formula, system, functional, remark, log10 of the rate constant of the reaction from the adsorbed state in s⁻¹ (250 °C)
"methylated amorphous SiO2 (a model of SiOCH), with 2.8 Si-CH3 and 1.4 OH per nm²", "reaction benzotriazole → C6H4N3* + H* (by N-H scission, opening one of the surface's Si-O bonds), 1.45 nm² cell, gas at 10 Pa", transition-state theory on optB88-vdW//r²SCAN+rVV10, r2SCAN+rVV10 missed its lab check on sticking probabilities; one patch of a glass that a learned potential made; the slab may have a lower form; with estimated vibrations, -5.8